DFT results

Within r2SCAN, the (1 1 0) face of RuCoGa₂ (Fm3̄m) (6.2 Å film) (remark: doubtful) is found to have a net magnetic moment of 0.32 μB per atom.
Ga(Al) (site 3 of 3) in RuNi₄Al₅ (P4/mmm) (1 in 20) was studied in r2SCAN+SOC (remark: doubtful: it includes the strain energy of another functional's geometry), where its substitution energy equals 0.61 eV.
The (1 0 0) face of ScZr₂Co (Pnma) (9.2 Å film) was studied in HSE06, where its computed band gap equals 0.00 eV.
Within r2SCAN, Ag(Pt)⁰ (6-fold site) in Pt₂AgSe₃ (P3̄m1) (36-atom cell) is found to have a mean outward shift of the defect site's first shell of neighbours of 0.160 Å and a largest shift of a host atom of 0.161 Å.
Within PBEsol, Bi2SbTe4 (Imma) is found to have a density of states within about 0.4 eV of the Fermi level of 0.371 states/eV per atom and an energy of mixing from Bi3Te4 and Sb3Te4 in the Cmmm structure of -1.976 meV/atom.
Within r2SCAN, Pb substituting for Al in Ga4AlAsSb4 (R3m) (1 in 4) is found to have a lattice constant a of 4.304 Å, a lattice constant c of 52.88 Å, a mean distance from the doped site to its 4 nearest neighbours of 2.895 Å and a change in volume per atom of 1.836 %.
The (112̄0) face of KNaGe₂As₂ (P3m1) (7.6 Å film) was studied in HSE03, where its computed smallest direct gap equals 1.062 eV.
The (1 0 0) face of Zr₂PtSi₂ (Immm) (3.8 Å film) was studied in PBEsol (remark: doubtful), where its density of states within about 0.2 eV of the Fermi level equals 0.980 states/eV per atom.
Within r2SCAN, Sc₃Pd₂AlGa₃ (P6̄) (remark: doubtful) is found to have a lattice constant a of 7.268 Å and a lattice constant c of 3.434 Å.
Within optPBE-vdW, Mo(V) in NiVO₄ (Imma) (1 in 6) (remark: doubtful: the moment doesn't fit the electron count, so bands are partly filled on this k-mesh) is found to have a net spin moment of the cell of 6.202 μB and a largest spin moment on one atom of 0.929 μB.
Ag(Ti) (next to 12 Co and 4 Ti) in Ti₃NbCo₈ (Cm) (1 in 9) was studied in r2SCAN+SOC (remark: doubtful: it includes the strain energy of another functional's geometry), where its substitution energy equals 1.71 eV.
Within PBEsol, Zr(Hf) (site 3 of 3) in Hf₃TiO₈ (Pm) (1 in 12) (remark: doubtful: two programs disagree under PBEsol) is found to have a substitution energy of 0.06 eV.
Within r2SCAN, La substituting for Sr in Sr2CaInN (P4/mmm) (1 in 16) is found to have a density of states within about 0.4 eV of the Fermi level of 0.769 states/eV per atom.
Within AM05, the (101̄0) face of Sr₂Ni₃ (P3̄m1) (14.0 Å film) (remark: doubtful: it includes the strain energy of another functional's geometry) is found to have a surface energy of 1.42 J/m².
Within PBEsol+DMFT, Fe3Co7 (P-6m2) is found to have a largest lasting moment of a d shell in the paramagnet of 0.842 μB and a largest instantaneous moment of a d shell of 2.004 μB.
A neutral N-on-As antisite (site 1 of 2) in InGa2N2As (P3m1) (48-atom cell, from the pure elements) was studied in PBEsol, where its formation energy equals -0.92 eV.